When AlBiCdTe (space group R3m) is calculated with DFT-HSE06, the computed band gap is 0.65 eV.